compound & symmetry & system & functional & remark & result & expt. \\
\hline
MnS2 & Pnnm & - & SCAN & - & mean density of states in a window of roughly ±0.2 eV centred on E$_{F}$ 0.207 states/eV per atom; largest on-site spin moment 1.381 Bohr magnetons & MnS2 (pyrite, Pa-3): ordered moment 5 μB (for Mn) \\
beta′-AgMg & - & (001) in-plane biaxial strain of +3%, no out-of-plane cell relaxation & PW91 & - & mean density of states in a window of roughly ±0.2 eV centred on E$_{F}$ 0.292 states/eV per atom; average band velocity magnitude at E$_{F}$ 12.45 10⁵ m/s; energy relative to the unstrained structure 13.34 meV/atom; direction-averaged in-plane stress σ$_{ip}$ (positive for tension) 3.627 GPa & - \\
bcc Na & - & - & rVV10 & - & mean density of states in a window of roughly ±0.2 eV centred on E$_{F}$ 0.453 states/eV per atom; average band velocity magnitude at E$_{F}$ 10.68 10⁵ m/s & - \\
ZnGeSe$_{2}$ & P4mm & - & r2SCAN+rVV10 & - & mean density of states in a window of roughly ±0.2 eV centred on E$_{F}$ 0.179 states/eV per atom; average band velocity magnitude at E$_{F}$ 5.573 10⁵ m/s & - \\
bcc Nb & - & - & LDA & - & mean density of states in a window of roughly ±0.2 eV centred on E$_{F}$ 1.437 states/eV per atom; average band velocity magnitude at E$_{F}$ 5.880 10⁵ m/s & - \\
ReWS$_{4}$ & P-6m2 & fixed WReSe$_{4}$ cell & rev-vdW-DF2 & - & mean density of states in a window of roughly ±0.2 eV centred on E$_{F}$ 0.440 states/eV per atom & - \\
LuNbSe6 & Pm & - & LDA & - & mean density of states in a window of roughly ±0.2 eV centred on E$_{F}$ 0.250 states/eV per atom & - \\
In$_{2}$O & Pn-3m & - & vdW-DF-cx & - & mean density of states in a window of roughly ±0.2 eV centred on E$_{F}$ 0.564 states/eV per atom & - \\
InSc$_{2}$PAs$_{2}$ & P-6m2 & fixed Sc$_{2}$GaPAs$_{2}$ cell & PBE & - & mean density of states in a window of roughly ±0.2 eV centred on E$_{F}$ 0.298 states/eV per atom & - \\
NiFe & P-6m2 & - & PBEsol & doubtful & mean density of states in a window of roughly ±0.2 eV centred on E$_{F}$ 0.866 states/eV per atom & - \\
ZnPbTe$_{2}$ & R-3m & - & PBE & - & mean density of states in a window of roughly ±0.2 eV centred on E$_{F}$ 0.173 states/eV per atom; average band velocity magnitude at E$_{F}$ 5.549 10⁵ m/s & - \\
ScLa & P4/mmm & -1% isotropic strain within the (001) plane & optB88-vdW & - & mean density of states in a window of roughly ±0.2 eV centred on E$_{F}$ 1.144 states/eV per atom; average band velocity magnitude at E$_{F}$ 3.783 10⁵ m/s; energy relative to the unstrained structure 0.583 meV/atom; direction-averaged in-plane stress σ$_{ip}$ (positive for tension) -0.371 GPa & - \\